crystal	symmetry	system	theory	result
LaZn5	P6/mmm	(10-10) surface, ending in LaZn over Zn and, on the other side, ending in Zn over 2 Zn	r2SCAN	mean surface energy 1.12 J/m²; mean tensile surface stress averaged over directions 1.4 N/m
PZT 50/50(010) surface	Cm	terminated by a half layer of O, with Pb2ZrTiO2 beneath	r2SCAN	mean surface energy 1.11 J/m²; filled surface states above valence top 0.41 eV; mean tensile surface stress averaged over directions 2.1 N/m
Nb3S4(10-10) surface	P63/m	Nb-terminated, with S beneath and, on the other side, S-terminated, with S and S beneath	r2SCAN	mean surface energy 0.80 J/m²; mean tensile surface stress averaged over directions 0.7 N/m
dihafnium sulfide(10-10) surface	P-3m1	Hf-terminated, with Hf beneath and, on the other side, S-terminated, with Hf beneath	r2SCAN	mean surface energy 2.00 J/m²; mean tensile surface stress averaged over directions 2.2 N/m
Co2TaGa	Fm-3m	(100) surface, ending in 2 Co over TaGa and, on the other side, ending in TaGa over 2 Co	r2SCAN	mean surface energy 3.01 J/m²; mean tensile surface stress averaged over directions 4.1 N/m
La2Ni2SbAs(10-11) surface	P-6m2	La-terminated, with Ni beneath and, on the other side, Ni-terminated, with Sb beneath	r2SCAN	mean surface energy 1.19 J/m²; mean tensile surface stress averaged over directions 0.8 N/m
lithium indium diphosphate(010) surface	P21	terminated by a half layer of In, with O beneath	r2SCAN	mean surface energy 1.02 J/m²; mean tensile surface stress averaged over directions -0.6 N/m
GaAl2N3	Cm	(001) surface, ending in Al over N, N, Ga, Al, N and N and, on the other side, ending in Ga over N, N, Al and Al	r2SCAN	mean surface energy 3.21 J/m²; mean tensile surface stress averaged over directions -0.3 N/m
BaMg2InGa(001) surface	I4mm	Ba-terminated, with Ga beneath and, on the other side, In-terminated, with 2 Mg beneath	r2SCAN	mean surface energy 0.88 J/m²; mean tensile surface stress averaged over directions 0.6 N/m
Ba5Al5Sn(10-10) surface	P-6m2	terminated by a half layer of Ba, with 2 Al beneath and, on the other side, terminated by a half layer of Ba, with Al beneath	r2SCAN	mean surface energy 0.66 J/m²; mean tensile surface stress averaged over directions 0.4 N/m
Ba3SrIrO6(02-21) surface	R-3c	O-terminated, with BaSrO (out of BaSrO2) and O beneath and, on the other side, terminated by O (out of BaSrO2), with O, Ba, Ir, Ba, O, O, BaSrO2 and O beneath	r2SCAN	mean surface energy 1.05 J/m²; mean tensile surface stress averaged over directions 0.5 N/m
Y2AuIn(001) surface	P4/mmm	Y-terminated, with Au beneath and, on the other side, In-terminated, with Y beneath	r2SCAN	mean surface energy 1.31 J/m²; mean tensile surface stress averaged over directions 0.6 N/m
Zr6Ru7Al16(110) surface	Fm-3m	Zr2Ru3Al8-terminated, with 2 Al beneath and, on the other side, terminated by 2 Al, with 2 Zr beneath	r2SCAN	mean surface energy 1.95 J/m²; mean tensile surface stress averaged over directions 2.0 N/m
MgZrPt2	Fm-3m	(111) surface, ending in Mg over Pt and, on the other side, ending in Pt over Zr	r2SCAN	mean surface energy 1.46 J/m²; mean tensile surface stress averaged over directions 1.5 N/m
SrZn11(101) surface	I41/amd	Sr-terminated, with 2 Zn beneath and, on the other side, terminated by 2 Zn, with 2 Zn and 3 Zn beneath	r2SCAN	mean surface energy 1.15 J/m²; mean tensile surface stress averaged over directions 0.8 N/m
Ba13Bi11O36	P-1	(212) surface, ending in Ba4O3 (out of Ba12O10) over O and, on the other side, ending in Ba8O7 (out of Ba12O10) over O	r2SCAN	mean surface energy 0.66 J/m²; mean tensile surface stress averaged over directions 0.0 N/m
Ca2NiSn6(001) surface	Amm2	terminated by 2 Sn, with 2 Sn and Ni beneath and, on the other side, Ca-terminated, with Sn beneath	r2SCAN	mean surface energy 0.46 J/m²; mean tensile surface stress averaged over directions 0.1 N/m
La2Zn2O5	Pnma	(010) surface, ending in ZnO over O and, on the other side, ending in O over La	r2SCAN	mean surface energy 1.14 J/m²; empty surface states below conduction bottom 0.34 eV; mean tensile surface stress averaged over directions 0.2 N/m
PtSi3P2	P1	(014) surface, ending in PtSi3P2 over PtSi3P2	r2SCAN	mean surface energy 1.58 J/m²; mean tensile surface stress averaged over directions 0.3 N/m
Hg2GeSiP4(001) surface	I-4	terminated by a half layer of P, with HgSi beneath and, on the other side, terminated by a half layer of P, with HgGe beneath	r2SCAN	mean surface energy 0.81 J/m²; mean tensile surface stress averaged over directions 1.2 N/m
ScMnSi(11-20) surface	P-62m	terminated by 2 Mn, with 3 Si beneath and, on the other side, Mn-terminated, with 2 Sc beneath	r2SCAN	mean surface energy 1.71 J/m²; mean tensile surface stress averaged over directions 0.3 N/m
YPd2GeSi(001) surface	I4mm	Y-terminated, with Si beneath and, on the other side, Ge-terminated, with 2 Pd beneath	r2SCAN	mean surface energy 1.53 J/m²; mean tensile surface stress averaged over directions 0.6 N/m
Ca2RhAl3(10-11) surface	P63/mmc	terminated by a half layer of Al, with Rh beneath and, on the other side, terminated by a half layer of Al, with Ca beneath	r2SCAN	mean surface energy 1.20 J/m²; mean tensile surface stress averaged over directions 1.1 N/m
Ti2CoPd(001) surface	P4/mmm	Ti-terminated, with Co beneath and, on the other side, Pd-terminated, with Ti beneath	r2SCAN	mean surface energy 1.87 J/m²; mean tensile surface stress averaged over directions 2.2 N/m